Calculated properties

compound & space group & system & functional & remark & result \\
\hline
C & Fd-3m & Al on C's site next to Mg on C's site, charge +1, spin 1, about C3v symmetry, nucleus: C with 4 C at 1.49 to 1.55 Å, 1.49 Å from the atom with the most spin, mean of 3 alike & r2SCAN on HSE06 geometries & in a test radical the isotropic part was over 25% off the all-electron value & isotropic ¹³C hyperfine coupling a -7.82 MHz; axial ¹³C hyperfine coupling b (A∥ = a + 2b) 0.81 MHz \\
β-SiC & - & silicon self-interstitial ($\mathrm{Si_{i}}$), 3C polytype, charge +2, spin 1, about C3v symmetry, nucleus: C with 4 Si at 1.88 to 1.89 Å, 5.67 Å from the atom with the most spin, mean of 9 alike & DD-PBE0 on HSE06 geometries & the ground state is unsure; the cell is far too small for this state & isotropic ¹³C hyperfine coupling a 7.71 MHz; axial ¹³C hyperfine coupling b (A∥ = a + 2b) 0.03 MHz; net spin on the atom (in its Voronoi cell) 0.004 electrons \\